According to r2SCAN+rVV10, a surface Ru atom (bonded to 6 Al and 4 Ru, and to C and Si of the adsorbate; 0.3 Å above the adsorbate-free surface's top heavy atom) beside reacted SiMe3F (split into C2H6FSi (on Ru) and CH3 (on Ru)) on clean (110)-oriented RuAl surface (1.00 nm⁻² coverage) (remark: other products may be lower) has a shortest bond length Ru-Al of 2.59 Å, a longest bond length Ru-Al of 2.83 Å, a shortest bond length Ru-Ru of 2.85 Å, a longest bond length Ru-Ru of 3.20 Å, a bond length Ru-C (to the adsorbate) of 2.22 Å and a bond length Ru-Si (to the adsorbate) of 2.42 Å.